Simulation summary

At the HSE06 on r²SCAN geometries level, a Ga atom (bonded to 4 O; 3.93 Å from the defect) at an O vacancy holding one H (charge +1; as H on metal; the missing O was bonded to 1 In, 1 Ga and 2 Zn; nearest metals Zn at 1.8 Å, In at 2.2 Å, Zn at 2.3 Å, Zn at 3.0 Å and Ga at 3.1 Å) in amorphous InGaZnO4 (cooled at 3 K/ps) (remark: such values missed their lab check; a learned potential made the glass) shows a quadrupole coupling C_Q of ⁷¹Ga of -17.1 MHz.